[r2SCAN with semicore states] amorphous oxide with a metal composition of In:Ga:Zn = 2:1:2, Ga atom (bonded to 4 O at 1.80 to 1.86 Å), defect-free, quenched sample 1 (remark: such values missed their lab check; a learned potential made the glass): gallium-71 quadrupolar coupling C_Q = 18.9 MHz
[r2SCAN+rVV10] BPSG with an atomic ratio B:P:Si = 3:2:14 (modeled as Si28B6P4O75), reaction B-O + HCl → B-Cl + H-O of one molecule with one B-O bond, at one 1.35 Å bond picked as typical, with the attacked B bonded to 3 O, and the leaving O to 1 B and 1 Si at an angle of 142° to the bond (remark: the glass is a bond-switching model): ZPE(pre-reaction complex) − ZPE(free molecule) − ZPE(empty glass) = 0.05 eV, zero-point vibrational energy correction to the reaction energy (isolated molecule and bare glass as reactants) = 0.13 eV
[r²SCAN] ordered Hf0.5Zr0.5O2 in Pc, carbon on the oxygen site next to hydrogen in an interstitial position, polar orthorhombic phase, Hf and Zr in alternate (001) planes, charge -1, on the O site with 2 Hf at 2.12 to 2.24 Å and 2 Zr at 2.15 to 2.26 Å (remark: such values missed their lab check, which had only other elements): initial-state Zr 3d core-level shift (CLS) in binding energy vs. pristine bulk, mean over 2 atoms 2.2 Å from the defect centre = -0.66 eV, defect-induced change in the 3d binding energy of one zirconium atom 3.5 Å from the center of the defect (initial-state model, relative to the perfect crystal) = -0.22 eV
[r2SCAN+rVV10] hydrogen-terminated Si(001)-2×1 surface, reaction H* + H* → H2(g) (recombinative desorption) with one atom from each of two neighbouring top atoms that aren't dimerised (GeH-H and GeH-H), 2.36 nm² cell (remark: this method missed its lab check on barriers; a lower path may exist): activation energy = 2.15 eV, reverse barrier from the adsorbed products = 2.25 eV
[RPBE//rev-vdW-DF2] the reaction SiH4* → SiH3* + H* on Si-terminated C54-TiSi2(111) precovered with 4.4 CH3CH(CH3)O per nm², 1.36 nm² cell (remark: the layer has a lower arrangement that the search missed; the surface itself rearranges; counts from the reactant's rearranged layer; the top may be too high, as its layer is in a higher form than the reactant's; the search may have missed a lower arrangement of the layer; the clean surface's value is doubtful; it binds differently on the clean surface): transition-state destabilisation relative to the clean surface, both energies referenced to the gas (positive = less stable) = 1.41 eV
[DD-PBE0 on HSE06 geometries] cubic indium phosphide in F-43m, native phosphorus interstitial, charge +2, spin 1/2, about C3v symmetry, nucleus: In with 4 P at 2.53 to 2.75 Å, 5.04 Å from the atom with the most spin, mean of 3 alike (remark: this charge is never the stable one): spin density integrated over the atom's Voronoi cell = 0.006 electrons
[transition-state theory on r2SCAN+rVV10] bare ruthenium(0001), reaction RuO4 → RuO3* + O* at a full inhibitor layer of methanesulfonic acid (bound by MeSO3H → CH3SO3* + ½ H2; 5.7 per nm²), 1.57 nm² cell, gas at 10 Pa (remark: not checked against measurements; each molecule is taken to wait as the bound ion; from a constrained structure, not a true saddle; includes a rearrangement of the surface; the adsorbed precursor is ionized, so this holds only at about one per cell; the inhibitors move aside, over an unknown barrier; the top may be a constrained point on the way into the layer; with estimated vibrations): log10 of the attempt frequency for reaction from the adsorbed state in s⁻¹ at 250 °C = 12.1, log10 of the forward rate constant from the adsorbed state (s⁻¹) at 250 °C = -8.0
[r2SCAN+rVV10] β-Si3N4(0001) substrate with reactive-site densities of 6.0 NH2/nm² and 6.0 NH/nm², reaction N-H* + B2H6 → N-B2H5* + H2 (first ligand exchange), 1.50 nm² cell (remark: not checked against measurements; other bonds change too): ΔE_rxn from the separated reactants to the separated products = -0.72 eV, E_rxn with the gaseous product still adsorbed, relative to the separated reactants = -0.77 eV, E_des (product) = 0.05 eV
[LDA on r2SCAN+rVV10 geometries] 6-cation-layer unsupported (101) slab of polar Pmn2_1 HfO2, indexed on a 3.4 × 5.1 × 3.8 Å cell, with 1 × (F⁻ added on the positive face and O replaced by F on the negative face) per 26 Å² cell (remark: not checked against measurements; includes the effect of the field from its faces' net charge; it may have no barrier to the lower form; only metastable): area-normalized excess energy ΔE/2A (average of both faces, relative to the crystal and free HF and H2O at 0 K) = 1.319 J m-2, energy with respect to the bulk monoclinic (P21/c) phase and isolated HF and H2O molecules at 0 K = 459.6 meV per cation
[transition-state theory with Eckart tunneling on ωB97M-V//ωB97X-D3(BJ)] gas-phase reaction Ru(cyclo[CHCHCHCHN])(EtCp) + SiH(NH2)3 → RuH(cyclo[CHCHCHCHN]) + Si(NH2)3(cyclo[C(CH2CH3)CHCHCHCH]), second reactant: a molecular model of a hydride on nitride; surface modeled: silicon nitride (remark: not checked against measurements; in ωB97M-V at 300 °C it's limited by the products' separation, so only an upper bound; another of the model's groups binds in the highest saddle, which may lie too low): log10 per-collision reaction probability (HPL, 100 °C) = -47.1, log10 per-collision reaction probability (HPL, 200 °C) = -36.9, log10 per-collision reaction probability (HPL, 300 °C) = -30.2, log10 per-collision reaction probability (HPL, 400 °C) = -25.5
[HISS] one Cl atom replacing one O atom in a-InGaZnO4, at an O site originally bonded to Ga at 1.90 Å, Zn at 2.13 Å, In at 2.18 Å, In at 2.25 Å (remark: a learned potential made the glass; not checked against measurements; one site in one model; the ion has left its site, so it's more like an interstitial near a neutral vacancy; includes a lasting rearrangement of the glass): (+/-) charge transition level below the CBM = -0.42 eV
[r²SCAN] amorphous oxide with a metal composition of In:Ga:Zn = 10:1:1, O atom (bonded to 3 In and 1 Zn; 3.54 Å from the defect) at interstitial H (charge +1; as a hydroxyl; nearest metals In at 2.5 Å, In at 2.7 Å, Ga at 2.7 Å, In at 2.8 Å and In at 2.9 Å) (remark: such values missed their lab check; a learned potential made the glass; includes a lasting rearrangement of the glass): ¹⁷O quadrupolar coupling constant C_Q = -2.26 MHz, asymmetry η_Q of the quadrupole coupling tensor = 0.29
[r2SCAN+rVV10] GaN(0001) with three NH2 and one NH3 per four surface Ga atoms (one adsorbate on each), band of the umbrella of NH3 bonded to Ga (3 modes per cell), 1.0 nm² cell (remark: not checked against measurements; the slab has an unscreened polarization field): out-of-plane IR intensity per cell = 110 km/mol
[r2SCAN+rVV10] amorphous SiO2 surface with an OH density of 4.1 nm⁻², tetrakis(ethylmethylamido)hafnium adsorbed on a full inhibitor layer of (dimethylamino)trimethylsilane (bound by SiMe3(NMe2) + H* → SiC3H9* + C2H7N; 2.8 per nm²), 1.45 nm² cell (remark: not checked against measurements; one patch of a glass that a learned potential made; the slab has a lower form): adsorption energy for molecular (undissociated) adsorption, negative if favorable = -0.74 eV
[r2SCAN+rVV10] Si0.5Ge0.5(100)-(2×1) with its dimer atoms each bearing one Cl, etch step (*Ge)2GeCl2 + HCl(g) → (*Ge)GeCl3 + *GeH (HCl breaking the Ge-Ge back bond; once the site has reacted with 1 Cl2), at a site where one Ge atom starts bonded to Cl at 2.14, Cl at 2.25, Ge at 2.43, Ge at 2.53 Å, 1.22 nm² cell (remark: includes the strain of a crowded layer; one random arrangement of the alloy): interatomic Ge-Cl distance in the activated complex (bond made by the reaction) = 2.55 Å, interatomic Ge-H distance in the activated complex (bond made by the reaction) = 2.70 Å, r(Cl-H) at the TS, bond broken = 1.31 Å, r‡(Ge-Ge), bond cleaved in the reaction = 3.84 Å, lower bound on ν‡, the imaginary frequency at the saddle point = 218 1/cm
[scalar-relativistic MP2] pair of neutral S and Mn atoms in vacuum, lowest electronic state found, classical scattering by the repulsive part of the potential, by centre-of-mass energy (remark: not checked against measurements): momentum transfer cross-section σ_mt at a collision energy of 100 eV = 2.97 Å², momentum transfer cross-section σ_mt at a collision energy of 300 eV = 1.80 Å², momentum transfer cross-section σ_mt at a collision energy of 1000 eV = 0.898 Å², momentum transfer cross-section σ_mt at a collision energy of 3000 eV = 0.413 Å²